Computed values

interstitial H in amorphous In-Ga-Sn-Zn oxide (In:Ga:Sn:Zn = 2:1:1:2), 145-atom sample no. 4 by HISS + transition-state theory with r2SCAN prefactors (remark: a learned potential made the glass; the activation energy is too high, to judge by measurements on In-Ga-Zn oxides) -> log10 of the defect's diffusivity in cm²/s (charge +1, at 100 °C) -20.0, log10 of the defect's diffusivity in cm²/s (charge +1, at 200 °C) -16.1, log10 of the defect's diffusivity in cm²/s (charge +1, at 300 °C) -13.5, log10 of the defect's diffusivity in cm²/s (charge +1, at 400 °C) -11.7